Calculated properties

scalar-relativistic r²SCAN run on lithium–gallium neutral-atom pair in isolation, in the lowest electronic state located finished: HOMO level at 0.3 Å separation = -6.66 eV, HOMO level at 0.35 Å separation = -6.60 eV, HOMO level at 0.4 Å separation = -6.55 eV, HOMO level at 0.45 Å separation = -6.51 eV, HOMO level at 0.5 Å separation = -6.30 eV, HOMO level at 0.6 Å separation = -5.86 eV